## low-density amorphous structure of InGaZnO4 at 5.53 grams per cubic centimetre, O atom (neighbours Ga at 1.89 Å (which has 4 O), Ga at 1.90 Å (4 O), Ga at 1.97 Å (4 O); 3.83 Å from the defect) at an O vacancy (charge +2; the missing O was bonded to 2 In and 1 Ga; nearest metals In at 2.5 Å, Ga at 3.0 Å, In at 3.0 Å, Zn at 3.1 Å and In at 3.3 Å)
r2SCAN with a full core hole results
remark: such values missed their lab check; a learned potential made the glass
shift of the onset of the O K-edge absorption (relative to the same atom without the defect): 0.72 eV
shift of the centroid of the O K-edge absorption (relative to the same atom without the defect): 0.05 eV